formula & space group & case & expt. & functional & remark & net spin moment [μ_B/atom] \\
\hline
VSnS3Se & P21/m & sheet, 1 layer & - & revPBE & - & 0.15 \\
rhodium & - & (110) thin film, thickness ≈ 8 Å, Ni substituted for the outermost Rh & - & LDA & - & 0.28 \\
NbS$_2$Se$_2$V & - & atomically thin sheet & - & PBE & doubtful & 0.23 \\
NiPS$_4$ & C2/m, #12 & atomically thin sheet, thickness of 2 layers & - & r²SCAN+rVV10 & - & 0.17 \\
AlAsCr$_2$(100) surface & P2$_1$, #4 & 9.3 Å thick film & - & PBEsol & doubtful & 0.13 \\
CV$_2$ & - & (10$\bar{1}$0) thin film, thickness ≈ 10 Å, Nb substituted for the outermost V & - & PBEsol & - & 0.01 \\
GaMo$_4$S$_8$(001) surface & F$\bar{4}$3m, #216 & 9.7 Å thick film & - & AM05 & - & 0.00 \\
AlCoCuW(110) surface & P4mm, #99 & 5.9 Å thick film & - & PBEsol & - & 0.21 \\
MnNi$_2$Si & Fm$\bar{3}$m, #225 & - & - & PBE & - & 0.95 \\
Fe2O3 & R-3c & (0001) surface, 8.9 Å film & - & PBE+U & - & 1.99 \\
BCoFe(110) surface & Fmmm, #69 & 7.1 Å thick film & - & PBEsol & - & 1.05 \\
Co$_2$Fe(11$\bar{2}$0) surface & P$\bar{3}$m1, #164 & 6.2 Å thick film & - & revPBE & - & 2.03 \\
MnCuCdAl & P4mm & (110) surface, 8.0 Å film & - & PBEsol & - & 0.74 \\
As$_2$CaCo$_2$(100) surface & I4/mmm, #139 & 8.0 Å thick film & - & LDA & - & 0.00 \\
TiNbCoRu & Imma & - & - & PBE & - & 0.38 \\
AsFe$_2$I & P4mm, #99 & atomically thin sheet, 1-layer & - & PBE+rVV10L & - & 1.28 \\
CrN$_3$Ti$_2$(110) surface & I4/mmm, #139 & 4.2 Å thick film & - & PBE & - & 0.40 \\
CoAg & R-3m & (11-20) surface, 6.7 Å film & - & PBEsol & - & 0.88 \\
Ag$_2$CoCu$_4$Rh & P4/nmm, #129 & - & - & LDA & - & 0.20 \\
S$_3$Se$_3$Sn$_2$V & Cm, #8 & atomically thin sheet, thickness of 2 layers & - & LDA & - & 0.00 \\
CoHfNiSi$_2$ & I$\bar{4}$m2, #119 & - & - & r2SCAN & - & 0.24 \\
B$_2$FeNi(110) surface & Amm2, #38 & 5.2 Å thick film & - & PBEsol & - & 0.17 \\
chromium arsenide(100) surface & Pnma, #62 & 5.6 Å thick film & - & LDA & doubtful: the cells may differ in a second way, such as a distortion that only some of them made, so their differences needn't come from the stated change & 1.31 \\
manganese selenide(001) surface & Fm$\bar{3}$m, #225 & 13.1 Å thick film & - & PBEsol & not the ground state & 2.17 \\
Ni$_2$Pt & - & (110) thin film, ≈8-Å-thick layer, film plane {100} in the underlying cubic frame & - & LDA & - & 0.49 \\
B2 MnNi(110) surface & - & 6.1 Å thick film & - & PBE & - & 2.15 \\
InMn$_3$ & P$\bar{6}$m2, #187 & - & InMn3 (gamma-brass (D8_2) type, I-43m): saturation moment per atom = 0.038 μB (77 K) & PBEsol & doubtful & 1.04 \\
B$_2$CoFeNi$_2$(110) surface & Fmm2, #42 & 5.4 Å thick film & - & PBE & - & 0.66 \\
WMn & Cmm2 & - & - & PBEsol & - & 0.60 \\
tungsten & - & (110) thin film, thickness ≈ 11 Å, Ti substituted for the outermost W & - & LDA & - & 0.00 \\
AgNi(11$\bar{2}$0) surface & P$\bar{6}$m2, #187 & 5.4 Å thick film & - & LDA & doubtful & 0.25 \\
AlFe$_4$GeO$_8$ & F$\bar{4}$3m, #216 & - & - & PBE & - & 1.21 \\